Computed values

scandium pyrogermanate (001) surface (#96) by r2SCAN+rVV10 → ionisation energy 7.25 eV
O4SSi (010) surface (#33) by r2SCAN+rVV10 → ionisation energy 7.14 eV
B2CsO6Ta (0001) surface (#166) by r2SCAN → ionisation energy 4.21 eV
InSi2P (Pca21), (010) surface by r2SCAN+rVV10 → ionisation energy 4.90 eV
Cu2SiTe3 (Cmc21), (100) surface by r2SCAN → ionisation energy 4.56 eV
SrIn2O4 (Cmcm), (130) surface by r2SCAN → ionisation energy 4.99 eV
BeTe2Zn (010) surface (#33) by r2SCAN → ionisation energy 5.45 eV
Cs2IrNaPd3Te6 (0001) surface (#166) by r2SCAN+rVV10 → ionisation energy 2.86 eV